aqueous [Fe(NH2OH)(H2O)5]³⁺ (octahedral, sextet, ligand bound by 1 O on N, protonated at amine N; ligand, in any protonation state: hydroxylamine) was studied in B3LYP-D4/C-PCM with no outer waters, where its bond length from Fe to the ligand's O on N equals 1.902 Å, its shortest bond length from Fe to water equals 2.050 Å and its longest bond length from Fe to water equals 2.097 Å.